Simulation summary

Be1 Li6 O4 (Cmcm)
functional: r2SCAN
ε_static (polaron model input): 7.0
mean longitudinal optical phonon energy ħω_LO: 98 meV

Bi2ScO4I (P4/mmm)
functional: r2SCAN
ε_static (polaron model input): 29.9

CuBr (P4/nmm)
functional: r2SCAN
ε_static (polaron model input): 9.5